DFT results

When La8N2P4BiSb (Amm2) is calculated with SG4 (remark: doubtful: it includes the strain energy of another functional's geometry), the energy of mixing from La4NP2Bi and La4NP2Sb in the Cmcm structure is 0.372 meV/atom.